Simulation summary

CoCuAl2 (Fm-3m), using the IrCuAl2 cell parameters by PBEsol+SOC (remark: doubtful) => net spin moment 0.00 μB per atom
CoAuAg2 (R3m), using the PtAuAg2 cell parameters by DFT (r2SCAN) => net spin moment 0.51 μB per atom